Computed values

crystal, space group, system, functional, result
Al2NP, "P-6m2, #187", under 4 GPa pressure, LDA, volume per atom 15 Å³ per atom
Ga5Al3Se8, P3m1, +1% biaxial strain in the (0001) plane, r²SCAN+D3(BJ), hole eff. mass (directional harmonic avg.) 0.406 m_e; strain energy 1.878 meV/atom; mean in-plane stress (negative in compression) 1.203 GPa